6-atom Cu cluster on bare bixbyite In2O3(111), lowest form found, unreacted with the surface | r2SCAN+rVV10 (remark: this method missed its lab check) | binding energy per atom against isolated adatoms (positive if bound) 0.22 eV | energy to detach one atom as an isolated adatom 0.51 eV | energy per atom relative to the bulk metal 1.06 eV | binding energy per atom against free atoms (positive if bound) 3.08 eV | energy to split into adsorbed clusters of 3 and 3 atoms 0.70 eV
the gas-phase dissociative ionization e⁻ + In(NH2)2 → In(NH2)⁺ + NH2 + 2 e⁻ | PBE0-D3(BJ)//ωB97X-D3(BJ) (remark: not checked against measurements) | thermochemical threshold energy at 0 K 9.02 eV
antiparallel SnSe2 bilayer undergoing an interlayer translation from the AbC AcB to the AbC BaC registry, sites lettered from the bottom, anions in capitals | optB86b-vdW (remark: not checked against measurements; sensitive to the choice of valence shells) | interlayer binding energy 21.35 meV/Å² | sliding barrier 25.27 meV per unit cell | sliding barrier per area 1.989 meV/Å² | peak interlayer shear stress 454 MPa
interstitial O at the coincidence interface of Si-terminated CoSi2(111) with Ru(0001), one solute atom per 0.86 nm², matched at 7:13 surface cells, rotated by 5.2°, Ru strained by 2% and 2% | r²SCAN (remark: this method missed its lab check; an idealized interface, with no sites tried inside the Ru; the conductor would break within itself first) | Rice-Wang change in the work of separation per solute atom (negative if embrittling) (solute on the Ru fracture surface) -1.46 eV | change in the work of separation per area (solute on the Ru fracture surface) -0.27 J/m²
O vacancy near the interface of SiO2 on polar 4H-SiC surfaces, 2.5 Å into the amorphous SiO2 from interface 2, the C face, (000-1), of 4H-SiC against SiO2, at a site bonded to 2 Si | HISS (remark: one site in one model; shallow levels aren't counted) | stable charge with the Fermi level at the VBM of 4H-SiC 2 e | stable charge with the Fermi level at the CBM of 4H-SiC 0.00 e
amorphous SiO2 surface bearing 4.1 OH groups per nm², reaction SiMe2(nBu)(NMe2) → SiC8H21N(H)* (in which the surface's O-H bond parts, with what it took from the surface in brackets; SiMe2(nBu)(NMe2) = butyl(dimethylamino)dimethylsilane), 1.45 nm² cell, gas at 10 Pa | transition-state theory on r2SCAN+rVV10 (remark: this method missed its lab check on sticking probabilities; one patch of a glass that a learned potential made; the saddle may be that of another motion; the slab has a lower form) | log10 of the prefactor of the reaction from the adsorbed state in s⁻¹ (250 °C) 13.3 | log10 of the rate constant of the reaction from the adsorbed state in s⁻¹ (250 °C) 9.1
amorphous In-Zn oxide (In:Zn = 5:1), In atom (bonded to 6 O; 3.20 Å from the defect) at an O vacancy holding two H (charge +2; as one H on metal and a hydroxyl; the missing O was bonded to 4 In and 1 Zn; nearest metals Zn at 2.0 Å, In at 2.3 Å, In at 2.6 Å, In at 2.7 Å and In at 2.8 Å) | HSE06 on r2SCAN geometries (remark: such values missed their lab check, which had only other elements; a learned potential made the glass) | quadrupole coupling C_Q of ¹¹⁵In -175 MHz
[Ti(OH)(H2O)5]²⁺(aq), octahedral, doublet | B3LYP-D4/C-PCM with no outer waters | O-H bond length of the most positive H 0.972 Å | zero-point energy 352.0 kJ/mol | coordination number of Ti 6
LaOs2Si2 in I4/mmm, tetragonal, r2SCAN structure | HSE06 + Boltzmann transport with a constant mean free path (remark: the same calculation in r2SCAN missed its lab check; so anisotropic that a polycrystal's value can lie far from the mean) | ordinary weak-field Hall coefficient at 295 K (negative if electron-like) (field along a) 3.23 ×10⁻¹⁰ m³/C | ordinary weak-field Hall coefficient at 295 K (negative if electron-like) (field along c) 0.819 ×10⁻¹⁰ m³/C | ordinary weak-field Hall coefficient at 295 K (negative if electron-like) (averaged over directions) 2.43 ×10⁻¹⁰ m³/C
gas-phase reaction Ru(CO)4(CNMe) → Ru(CO)4 + CNMe, CNMe: methyl isocyanide | a collision-limit estimate on r2SCAN-D4//PBE0-D3(BJ) (remark: not checked against measurements) | log10 of an upper bound on the high-pressure rate constant in s⁻¹ (200 °C) -1.1 | log10 of an upper bound on the high-pressure rate constant in s⁻¹ (300 °C) 2.3 | log10 of an upper bound on the high-pressure rate constant in s⁻¹ (400 °C) 4.6
cuprite Cu2O, B at an interstitial site (B_i) | DD-RSH-CAM (remark: this charge state isn't settled) | distance from the B atom to its nearest neighbour, O (charge +1) 1.25 Å | distance from the B atom to its nearest neighbour, O (charge 0) 1.29 Å | distance from the B atom to its nearest neighbour, O (charge -1) 1.35 Å
fcc Ag Σ5 (310)[001] symmetric tilt grain boundary | RPBE (remark: not checked against measurements) | work of separation 0.94 J/m²